{"formula": "Mn8FeGe7N16", "sg": "P-4", "case": "double counting: fixed, bands: r2scan, kelvin: 900", "xc": "r²SCAN+DMFT at 900 K with a fixed double counting", "relative resistivity variation (assumed scattering rate 1/τ → 0.1/τ) [%]": 1, "DMFT power factor in the paramagnetic state at 900 K [μW/(cm K²)]": 0.0, "electronic contribution to the thermal conductivity of the paramagnetic phase at 900 K (DMFT) [W/mK]": 1.3}
{"formula": "NaTeO3", "sg": "R3", "xc": "DFT-r2SCAN", "cell volume per atom [Å^3/atom]": 12.6}
{"formula": "MgAl10O16", "sg": "R3m", "xc": "Boltzmann equation in r²SCAN", "ratio of coherence conductivity κc to total lattice thermal conductivity κL at 300 K (BTE with the r2SCAN functional) [%]": 6.02, "anisotropy factor κ_lat(max)/κ_lat(min) at T = 300 K from the BTE with the r2SCAN meta-GGA": 1.03, "r2SCAN BTE phonon thermal conductivity κph in the direction of poorest heat conduction at 300 K [W/mK]": 25.18, "mean phonon Γ/ω at 300 K (r2SCAN BTE) [%]": 0.81, "average κL (r2SCAN, 300 K) [W/mK]": 25.8}
{"formula": "CaBiGaTiO6", "sg": "Pc", "xc": "r²SCANh", "theoretical band gap [eV]": 3.55}
{"formula": "BeZrN2", "sg": "P3m1", "xc": "DFT-r2SCAN", "ΔEf [eV per atom]": -1.37}
{"formula": "Ni2O3", "sg": "R-3c", "case": "double counting: following, bands: r2scan, kelvin: 600", "xc": "r²SCAN+DMFT at 600 K, paramagnetic, with an assumed rate for phonons", "electrical resistivity at 600 K from dynamical mean-field theory [uOhm cm]": 131}
{"formula": "AgInS2", "sg": "P-4m2", "xc": "r²SCAN+rVV10", "ΔEf [eV per atom]": -0.54}
{"formula": "KBeSb", "sg": "P6_3/mmc", "xc": "DFT-HSE06", "theoretical lowest direct bandgap [eV]": 1.78}